DFT results

Calculations on the NiZn3Zr4(110) surface in P4/mmm (11.5-Å-thick slab) with DFT-PBEsol yield an E_vac − E_F of 4.07 eV.
With DFT-PBEsol, we obtain for the point defect Yb_Sc in IrO6Sc2 in P42/mnm (1/8 substitution) an electronic DOS in a window of about ±0.4 eV centered on the Fermi energy of 0.794 states/eV per atom.
With mTASK, we obtain for La5Cu2Bi in I4/mcm an electronic DOS in a window of about ±0.4 eV centered on the Fermi energy of 0.864 states/eV per atom.
With mBEEF, we obtain for the Fe6HfSn6(10-11) surface in P6/mmm (4.1-Å-thick slab) (remark: not the ground state) a magnetic moment of 1.33 μ_B/atom.
With DFT (r2SCAN), we obtain for the point defect Te_As (next to 4 In) in As3Ga3In4Sb4 in P1 (1/6 substitution) (remark: doubtful) an energy of substitution of 0.38 eV.
With DFT (LDA), we obtain for the Ge2HfNi2(100) surface in P4/nmm (7.5-Å-thick slab) (remark: doubtful: it includes the strain energy of another functional's geometry) a surface energy γ of 1.88 J m-2.
With DFT (r2SCAN), we obtain for the point defect La_i^{×} in LaRhSr2 in Cm (36-atom host supercell) an electronic DOS in a window of about ±0.4 eV centered on the Fermi energy of 0.838 states/eV per atom.
With DFT-PBEsol, we obtain for a neutral Ti vacancy (site 2 of 2) in Ti6C2NO3 in C2/m (36-atom cell, from the pure elements) a formation energy of 2.81 eV.
With MACE-MPA-0 (machine-learned potential), we obtain for the ordered Zr0.5Ti0.5PtSi(010) surface in Pmc21 (7.4-Å-thick slab) a surface energy γ of 2.04 J m-2.
With hybrid DFT (HSE06), we obtain for F6Li2Pb in P-31m a theoretical E_g^dir of 5.341 eV.
Calculations on Br6Ge2Pb in C2/m with hybrid DFT (HSE06) (remark: doubtful: it includes the strain energy of another functional's geometry) yield a heat of formation of -0.74 eV/atom.
Calculations on the point defect Bi_As in chalcopyrite As2CdSn in I-42d (1/16 substitution) with DFT (r2SCAN) yield a lattice constant a of 6.192 Å, a length of lattice vector c of 12.07 Å, a ⟨d_NN⟩ (dopant site, 4-fold coordination) of 2.856 Å and a per-atom volume change ΔV/V_0 of 1.835 %.
Calculations on the Hf2O(001) surface in Pnnm (7.9-Å-thick slab) with r2SCAN+D3(BJ) yield an E_vac − E_F of 3.35 eV.
Calculations on the (10-10) surface of NiIn6Bi2 in P-62m (6.9 Å film) with DFT-PBEsol yield a surface energy γ of 0.41 J m-2.
Calculations on ordered Mg2RuAl0.5In0.5 in C2/m with DFT (r2SCAN) yield an average bond length from In to its 3 closest atoms of 2.671 Å and an average bond length from Al to its 3 closest atoms of 2.498 Å.
Calculations on the point defect Au_Pt (site 2 of 2) in Al9Cu4Pt2 in R3 (1/4 substitution) with hybrid DFT (HSE06) yield an energy of substitution of 2.36 eV.
With DFT (LDA), we obtain for the (100) surface of YMn2B2 in I4/mmm (6.9 Å film) (remark: doubtful: it includes the strain energy of another functional's geometry) a surface energy γ of 3.06 J m-2.
With DFT (LDA), we obtain for the point defect Li_Sn in 2H-S2Sn in P-3m1 (x_Li = 11.1%) (remark: doubtful) a net spin magnetisation per cell of 0.007 μ_B and a largest atomic spin magnetic moment of 0.000 μ_B.
Calculations on the (010) surface of Ge3Si in P21/m (11.8 Å film, hydrogen-capped) with DFT (r2SCAN) yield an E_surf with the bulk solid and H2 molecules as reference states of 0.284 J m-2.
With hybrid DFT (HSE06), we obtain for a neutral As vacancy (site 2 of 4) in Ga6NAs4Sb in Cm (36-atom cell) an electronic DOS in a window of about ±0.4 eV centered on the Fermi energy of 0.085 states/eV per atom.
With DFT-PBEsol, we obtain for the (100) surface of Zr2PtNi2 in P4/mbm (10.3 Å film) an electronic DOS in a window of about ±0.2 eV centered on the Fermi energy of 0.743 states/eV per atom.
Calculations on ordered Cd0.25Zn0.75Se0.5Te0.5 in P3m1 with r2SCAN+D3(BJ)-ATM yield a reciprocal of the direction-averaged inverse hole effective mass of 0.302 m_e.
Calculations on the ordered Mg0.25Zn0.75Se0.75Te0.25(11-20) surface in R3m (10.3-Å-thick slab) with DFT-PBEsol yield a theoretical band-gap energy of 1.76 eV.
Calculations on Mo3Co2NiSi3 in P3m1 with PET-OMat-S (machine-learned potential) yield a volume of 14.4 Å^3/atom.
With r2SCAN+SOC, we obtain for the RhTa(101) surface in P4/mmm (13.7-Å-thick slab) an E_vac − E_F of 4.46 eV.
Calculations on O3SSi2 in C2 with DD-RSH-CAM yield a theoretical band-gap energy of 7.99 eV.
With r2SCAN+rVV10, we obtain for the (100) surface of BaNi2Ga2 in I4/mmm (6.2 Å film) an electronic DOS in a window of about ±0.2 eV centered on the Fermi energy of 0.715 states/eV per atom.
Calculations on Ag4CuLiMg2Sc8 in Imm2 with DFT-PBEsol yield an electronic DOS in a window of about ±0.4 eV centered on the Fermi energy of 1.060 states/eV per atom and a ΔE_mix vs. Amm2 Sc4Ag2MgCu and Amm2 Sc4Ag2LiMg of 1.289 meV atom⁻¹.
Calculations on the O3SiZn(010) surface in Pnc2 (10.8-Å-thick slab) with DFT-PBEsol yield an electron affinity χ of 4.02 eV.
With r2SCAN+SOC, we obtain for the point defect Sc_Zr in FeMnP2Zr in I-4m2 (1/5 substitution) an energy of substitution of -0.29 eV.
Calculations on the AsLa2Te(110) surface in P4/mmm (9.4-Å-thick slab) with hybrid DFT (HSE06) yield a theoretical band-gap energy of 0.00 eV.
With r2SCAN+rVV10, we obtain for NTi4 in Cmmm an electronic DOS in a window of about ±0.4 eV centered on the Fermi energy of 0.745 states/eV per atom.